{"compound": "reaction H2* → 2 H* on Al/Rh-terminated RhAl(110) precovered with 15.8 Al per nm²", "system": "in-plane cell area 1.01 nm²", "method": "rev-vdW-DF2", "remark": "not checked against measurements; the surface itself rearranges", "ΔE_rxn (species adsorbed separately) [eV]": -0.20}
{"compound": "Pd2Si", "space_group": "P-62m", "system": "Li diffusing by the vacancy mechanism, substitutional on the Pd site, paired with a Pd vacancy, chemical potentials limited by the elemental phases or spontaneous vacancy formation, competing compounds neglected", "method": "r²SCAN", "remark": "this method missed its lab check; the whole cell distorts, so it may depend on the cell's size; diffusion in real samples may be far faster", "diffusion activation energy at the equilibrium vacancy concentration under Pd-rich conditions [eV]": 2.70, "diffusion activation energy at the equilibrium vacancy concentration under Si-rich conditions [eV]": 1.66}
{"compound": "elementary step CH3CH2OH* ⟶ CH2CH2OH* + H* on a Ru(0001) surface precovered with 1,5-cyclooctadiene at 1.3 nm⁻²", "system": "1.59 nm² cell, cod: 1,5-cyclooctadiene", "method": "harmonic transition-state theory on rev-vdW-DF2", "remark": "this method missed its lab check on clean surfaces' barriers; any barrier to entering the layer is left out", "log10 of the unblocked reaction probability per gas-surface encounter at 300 °C (no blocking by the layer)": -3.2}
{"compound": "shorted thin-film capacitor of wurtzite-structured AlN(0001) with Ti-terminated TiN(111) as top and bottom electrodes", "system": "8 cation planes thick, rock-salt TiN strained to fit the film, abrupt single-domain model, with 1 N added for each outermost cation at its top interface, polarized away from the top interface, planes counted from the interface that the polarization points away from", "method": "r2SCAN+rVV10", "remark": "not checked against measurements; an electrode reconstructed", "local density of states at the Fermi energy in cation plane 7 [per eV per cation]": 0.00043, "local density of states at the Fermi energy in cation plane 8 [per eV per cation]": 0.00055}
{"compound": "amorphous Cu50Ta50 with one Ta atom replaced by Sb", "system": "mean of the per-site values", "method": "r²SCAN", "remark": "a learned potential made the glass", "Bader effective charge of Sb, positive for electron loss [e]": -0.61, "Bader atomic volume of Sb [Å^3]": 21.4, "local magnetic moment of Sb [μ_B]": 0, "separation of the antimony atom from its closest neighbor [Å]": 2.59}
{"compound": "elementary step AlCl3* → AlCl2* + Cl* on IrAl(110) (Al/Ir termination, PF3 precoverage 2.9 nm⁻²)", "system": "in-plane cell area 1.02 nm²", "method": "rev-vdW-DF2", "d(Al–Cl) at the transition state for the bond being cleaved [Å]": 3.27, "absolute value of the transition-state imaginary frequency, frozen slab [cm^-1]": 17, "net Bader charge of the adsorbate at the transition state [e]": -0.05, "ZPE difference between transition state and initial state [eV]": -0.01}
{"compound": "OH-terminated α-cristobalite SiO2(101) with 4.9 single Si-OH groups per nm²", "system": "loss peak (mostly the umbrella of CH3 bonded to Si) in the infrared difference spectrum (after less before, reacting groups only, field normal to the surface, 20 cm-1 line width) of the step O-SiMe3* + HfCl4 → O-HfCl3* + SiMe3Cl (earlier: SiMe3(NMe2) binds at O-H and loses NMe2 as HNMe2), in-plane cell area of 1.6 nm²", "method": "r2SCAN+rVV10", "remark": "such values missed their lab check in r2SCAN+rVV10; the product may have lower forms", "ν̃_harm [cm^-1]": 1275}
{"compound": "Zr2Si", "space_group": "I4/mcm", "system": "silicon atoms randomly occupying zirconium lattice sites, 9% of Zr sites, equivalent to 6.2 per 100 total lattice sites", "method": "GGA-PBEsol", "closest Si···Si contact [Å]": 2.50, "shortest Si–Zr distance [Å]": 2.69, "closest Zr···Zr contact [Å]": 2.84}
{"compound": "gas-phase dissociative ionization e⁻ + CoCp(PF3) → Co(PF3) + Cp⁺ + 2 e⁻", "method": "PBE0-D3(BJ)//ωB97X-D3(BJ)", "remark": "not checked against measurements", "thermochemical threshold at 0 K [eV]": 12.30}
{"compound": "β-Si3N4(0001) functionalized with 6.0 NH2 and 6.0 NH per square nanometer", "system": "reaction N-H* + Ge(NMe2)4 → N-Ge(NMe2)3* + HNMe2 (first ligand exchange), in-plane supercell area of 1.50 nm²", "method": "rev-vdW-DF2//r2SCAN+rVV10", "remark": "not checked against measurements", "adsorption energy prior to reaction (negative values indicate binding) [eV]": -0.66, "E_rxn (non-interacting reactants to non-interacting products) [eV]": -0.16, "reaction energy ΔE at the best site sampled, with reactants and products at infinite separation [eV]": -0.33, "reaction energy from isolated reactants to adsorbed products (before desorption) [eV]": -0.60, "desorption energy E_des of the gaseous product [eV]": 0.44}
{"compound": "a-InGaZnO (In:Ga:Zn = 1:4:1)", "system": "Ga atom (bonded to 4 O; to 5 O without the defect; 2.58 Å from the defect) at an O vacancy holding one H (charge +1; as H on metal; the missing O was bonded to 1 In and 2 Ga; nearest metals Ga at 2.1 Å, In at 2.5 Å, Ga at 2.6 Å, Ga at 3.2 Å and Ga at 3.4 Å)", "method": "r²SCAN", "remark": "not checked against measurements; a learned potential made the glass; without the cell's charged background, about 0.2 eV higher per unit of positive charge; with the core hole its sign may differ", "initial-state contribution to the Ga 1s binding energy shift from the average over Ga atoms in the defect-free film [eV]": -0.24, "initial-state chemical shift of the Ga 1s XPS binding energy from the same atom's defect-free value [eV]": 0.10}
{"compound": "aminated m-HfO2(001) (bridging NH2: 3.8 nm⁻², bridging OH: 3.8 nm⁻²)", "system": "band of the O-H stretch of hydrogen-bonded OH bonded to two Hf and Mo (one mode per cell) at the reacting site after the step N-H* + MoO2Cl2 → N-MoO2Cl* + HCl, in-plane cell area of 1.1 nm²", "method": "GGA-PBEsol", "remark": "such values missed their lab check in r2SCAN+rVV10; the product may have lower forms", "ν̃_harm [cm^-1]": 3430}
{"compound": "gas-phase dissociative electron attachment e⁻ + Nb(O)HEt2 → NbHEt2⁻ (rearranged) + O", "method": "B2GP-PLYP-D3(BJ)//ωB97X-D3(BJ)", "remark": "not checked against measurements", "thermochemical threshold at 0 K [eV]": 7.58}
{"compound": "reaction MoHCp(CO)3* → MoHCp(CO)2* + CO* on Mo(110) precovered with 11.4 O per nm²", "system": "in-plane cell area 1.75 nm²", "method": "rev-vdW-DF2", "remark": "this method missed its lab check on clean surfaces' barriers; the layer has a lower arrangement that the search missed", "E_TS relative to the gas-phase reactant [eV]": -2.43, "transition-state destabilisation relative to the clean surface, both energies referenced to the gas (positive = less stable) [eV]": 3.02}
{"compound": "alpha-quartz GeO2", "system": "point defect Pt_i, in the most stable geometry along its diffusion pathway", "method": "r²SCAN", "remark": "a rival form or path lies close; not checked against measurements", "relaxation volume in charge state +2 with the Fermi level at the valence band maximum [Å^3]": 8.1, "relaxation volume of the defect with charge +2, electron chemical potential at the CBM [Å^3]": 21.4}
{"compound": "near-interface O vacancy in a-SiO2/β-Ga2O3(-201)", "system": "0.4 Å into the amorphous SiO2 from interface 1, total charge 0, reaction: the O vacancy + H2 → 2 H on its cations", "method": "RPBE", "remark": "one path at one site in one model; not checked against measurements", "relative energy of the initial state (zero: separated neutral site and H2 gas molecule) [eV]": 0.78, "TS energy referenced to the separated reactants, neutral site and gas-phase H2 [eV]": 1.23, "energy change from the isolated neutral site and gaseous H2 to the final state [eV]": -1.29}
{"compound": "gaseous MoOF3", "system": "name: trifluorooxomolybdenum", "method": "binary-encounter-Bethe (BEB) theory on G0W0 levels//ωB97X-D3(BJ)", "remark": "not checked against measurements", "10 eV total electron ionisation (EI) cross-section [Å²]": 0.00689, "12 eV total electron ionisation (EI) cross-section [Å²]": 0.0829, "15 eV total electron ionisation (EI) cross-section [Å²]": 0.265, "20 eV total electron ionisation (EI) cross-section [Å²]": 1.70, "30 eV total electron ionisation (EI) cross-section [Å²]": 4.44, "50 eV total electron ionisation (EI) cross-section [Å²]": 7.30}
{"compound": "a-InGaZnO (In:Ga:Zn = 4:1:1)", "system": "O atom (neighbours Ga at 1.83 Å (which has 4 O), In at 2.06 Å (5 O), In at 2.11 Å (5 O); 2.66 Å from the defect) at an O vacancy (charge +2; the missing O was bonded to 2 In and 1 Ga; nearest metals In at 2.3 Å, Ga at 2.6 Å, In at 2.8 Å, Zn at 3.0 Å and In at 3.8 Å)", "method": "r2SCAN ΔSCF", "remark": "not checked against measurements; a learned potential made the glass; without the cell's charged background, about 0.2 eV higher per unit of positive charge", "ΔBE(O 1s) relative to the O mean in the defect-free film [eV]": 0.24}
{"compound": "bare buckled-dimer Ge(100)-p(2×2) surface", "system": "band of the Mo-O stretch of O bonded to Mo (one mode per cell) at the reacting site after the step MoO2Cl2 → MoO2Cl* + Cl*, in-plane cell area of 1.3 nm²", "method": "rev-vdW-DF2", "remark": "the product may have lower forms", "average bond length for the stretching mode [Å]": 1.697}
{"compound": "O vacancy near the interface of HfO2/SiO2 on Si(110)", "system": "in amorphous SiO2, 1.9 Å from interface 1 with the upper Si(110) face, site coordinated by 2 Si", "method": "HSE", "remark": "one site in one model; one charge is only metastable; the defect moves or rebonds away from this site; not converged with the cell's size; this method missed its lab check", "thermodynamic transition level ε(+2/0) relative to the Si valence band maximum [eV]": -0.18, "CTL (+2/0) depth below the Si CBM [eV]": 1.30, "Fermi level above the amorphous SiO2 VBM at which charge states +2 and 0 have equal formation energy [eV]": 3.43, "trap depth below the conduction band of amorphous SiO2, +2/0 transition [eV]": 4.05, "Fermi level above the amorphous HfO2 VBM at which charge states +2 and 0 have equal formation energy [eV]": 2.68, "trap depth below the conduction band of amorphous HfO2, +2/0 transition [eV]": 2.88}
{"compound": "Br at the Σ5 symmetric tilt grain boundary on the (310) plane with [001] tilt axis in fcc Cu", "system": "solute at the Cu site with the most free volume, 1 atom per 0.81 nm²", "method": "r²SCAN", "remark": "this method missed its lab check", "impurity segregation energy with respect to the substitutional position in bulk Cu (negative = attractive) [eV]": -1.22}
{"compound": "gaseous Nb(O)H(OiPr)2", "system": "name: hydridodiisopropoxooxoniobium", "method": "ωB97M-V//ωB97X-D3(BJ)", "E(cation//rearranged cation) − E(cation//neutral) [eV]": -3.41}
{"compound": "the intermediate in the aqueous cleavage of the In-N bond of InF2(H2O)-NHIn(OH)2(H2O) (a cluster model of InN) by HF with H3O⁺", "system": "3 further explicit waters, etchant at 1 mol/L, its parts already together, a path on which the metal first binds the new group; at this point: with the bond whole and a new group other than water on the metal", "method": "ωB97M-V/SMD//B3LYP-D4", "Wiberg bond order between the central In and the leaving N": 0.46, "IAO charge on the central In atom [e]": 1.62, "charge of the departing N atom in the intrinsic atomic orbital basis [e]": -0.99}
{"compound": "interstitial H in a stack of amorphous Al2O3 between TiN(001) electrodes with 5.2 more O per nm²", "system": "4.4 Å from the electrode's outer plane at interface 1, in the amorphous Al2O3, 8.6×10¹³ per cm²", "method": "HSE", "remark": "one site in one model; includes another atom's leaving its site; only one void was searched; not checked against measurements", "defect formation energy, E_F set by the metal electrode, μ from the total energy of the H2 molecule [eV]": -1.00}
{"compound": "an SnS-type monolayer of SnSiSSe (Si and Se above, Sn and S below)", "system": "in a form with the cell's two metals shifted opposite ways, on the polar form's lattice", "method": "r2SCAN+rVV10", "remark": "not checked against measurements; the gap closes away from the polar form, so it's sensitive to the k-mesh", "total-energy difference E − E(polar) [meV per 4-atom cell]": 234.24}
{"compound": "diamond (C)", "system": "V_C-O_C pair, charge +1, spin 1/2, about Cs symmetry, nucleus: C with 3 C at 1.49 to 1.51 Å, with the most spin, mean of 2 alike", "method": "r2SCAN on HSE06 geometries", "remark": "may be spin-contaminated; in a test radical the isotropic part was over 25% off the all-electron value", "isotropic ¹³C hyperfine coupling constant [MHz]": 242, "b(¹³C) (where A∥ = a + 2b) [MHz]": 64.2}
{"compound": "C-type Y2O3", "system": "point defect Zr_Y, at the Y site with 6 O neighbors (average distance 2.28 Å), spin moment 1 μB in the 0 charge state and 0 μB in the -1 charge state, with the 0 charge state in a metastable structure", "method": "r²SCAN", "remark": "such values missed their lab check", "energy released on relaxing charge state 0 from the equilibrium geometry of charge state -1 to its own [eV]": 1.05, "Huang–Rhys factor in charge state 0, starting from the geometry of charge state -1": 29, "energy of the effective phonon mode at charge 0, 1D configuration coordinate for the 0/-1 transition [meV]": 31, "energy of the effective phonon mode at charge -1, 1D configuration coordinate for the 0/-1 transition [meV]": 26}
{"compound": "Ni6 cluster adsorbed on clean RuO2(110)", "method": "GGA-PBEsol", "remark": "the slab's magnetism may be an artefact; the same calculation in r2SCAN+rVV10 missed its lab check; reactions weren't searched for, so a lower one may exist", "energy of the surface-bond-breaking configuration relative to the lowest-energy intact configuration [eV]": -0.55}
{"compound": "pre-reactive complex for the oxidative addition reaction RhCl(CO) + HF → RhHClF(CO) in the gas phase", "system": "triplet state", "method": "ωB97M-V//ωB97X-D3(BJ)", "remark": "not checked against measurements", "ΔH(298 K) relative to separated reactants [kJ/mol]": -47.1}
{"compound": "Ta2C", "space_group": "P-3m1", "system": "point defect Ru_i", "method": "r²SCAN", "remark": "not checked against measurements", "E_sol(Ru) vs. bulk Ru [eV]": 6.02}
{"compound": "the reaction Co(CH2CHCH2)(CO)3* → Co(CO)3* + CH2CHCH2* on Co/Si-terminated CoSi(100) precovered with 15.4 H per nm²", "system": "1.56 nm² cell", "method": "harmonic transition-state theory on RPBE//rev-vdW-DF2", "remark": "DFT didn't follow the whole path; may be too fast, as any rise to the separated fragments isn't counted", "log10 of the unblocked reaction probability per gas-surface encounter at 300 °C (no blocking by the layer)": -21.9}
{"compound": "O vacancy decorated with NH near the interface of amorphous HfO2 on amorphous InGa3Zn2O8", "system": "0.7 Å deep in a-InGa3Zn2O8, measured from interface 1", "method": "HSE", "remark": "one site in one model; a nearby site is lower; a lower state of another sort isn't counted; a lower structure may be missing; the passivant doesn't stay bonded at the defect; the defect moves or rebonds away from this site; includes a wider rearrangement of the stack; not checked against measurements", "passivation reaction energy (negative if exothermic) exchanging atoms with N2 molecules and H2 molecules, Fermi level at mid-gap of amorphous InGa3Zn2O8 [eV]": -2.74, "NH3 passivation energy with H2 as by-product, negative when exothermic, Fermi level mid-gap in amorphous InGa3Zn2O8 [eV]": -1.63}